DFT results

Ti$_{2}$ZrHfBa$_{4}$O$_{12}$ (space group Amm2, #38) ((100)-plane biaxial strain: +1%) was studied in DFT-PBE, where its d$_{max}$ from Zr to its first coordination shell equals 2.169 Å and its strain along the (100) plane normal equals -0.614 %. Within DFT-PBEsol, BaSrZr2O6 (space group Amm2) (+1% biaxial strain in the (001) plane) is found to have a d$_{max}$ from Zr to its first coordination shell of 2.128 Å and a strain along the (001) plane normal of -0.757 %. Within DFT-PBEsol, Ta$_{5}$Zr$_{2}$C$_{7}$ (space group C2/m, #12) (uniaxial strain ∥ [001]: +0.8%) is found to have a d$_{max}$ from Zr to its first coordination shell of 2.295 Å and an avg. transverse strain ε$_{T}$ of -0.157 %. Within DFT (r2SCAN), PZT 50/50 (space group Pmm2, #25) is found to have a d$_{max}$ from Zr to its first coordination shell of 2.332 Å. Ti$_{3}$ZrO$_{8}$ (space group Pm, #6) (uniaxial strain ∥ [100]: +2%) was studied in DFT-PBEsol, where its d$_{max}$ from Zr to its first coordination shell equals 2.134 Å and its avg. transverse strain ε$_{T}$ equals -0.592 %. WZrBi$_{2}$O$_{8}$ (space group C2, #5) ((010)-plane biaxial strain: +2.4%) was studied in DFT-PBEsol, where its d$_{max}$ from Zr to its first coordination shell equals 2.283 Å and its strain along the (010) plane normal equals -2.087 %. ZrHfCo$_{4}$Si$_{4}$ (space group C2/m, #12) ((100)-plane biaxial strain: +0.75%) was studied in DFT-PBE, where its d$_{max}$ from Zr to its first coordination shell equals 3.052 Å and its strain along the (100) plane normal equals -0.575 %. SnZrSi$_{2}$O$_{8}$ (space group Immm, #71) ((001)-plane biaxial strain: -4.5%) was studied in DFT-PBEsol, where its d$_{max}$ from Zr to its first coordination shell equals 2.101 Å and its strain along the (001) plane normal equals 0.963 %. ZrHf$_{3}$O$_{8}$ (space group Amm2, #38) (uniaxial strain ∥ [010]: -1.6%) was studied in DFT-PBEsol, where its d$_{max}$ from Zr to its first coordination shell equals 2.084 Å and its avg. transverse strain ε$_{T}$ equals 0.568 %. Within DFT-PBEsol, SnZrHf$_{2}$O$_{8}$ (space group P1, #1) (uniaxial strain ∥ [001]: +0.8%) is found to have a d$_{max}$ from Zr to its first coordination shell of 2.319 Å and an avg. transverse strain ε$_{T}$ of -0.226 %. Ti$_{2}$ZrHfO$_{8}$ (space group P2, #3) (uniaxial strain ∥ [010]: +1.5%) was studied in DFT (r2SCAN), where its d$_{max}$ from Zr to its first coordination shell equals 2.168 Å. Within DFT (r2SCAN), VZrHf$_{2}$O$_{8}$ (space group Cmmm, #65) is found to have a d$_{max}$ from Zr to its first coordination shell of 2.114 Å.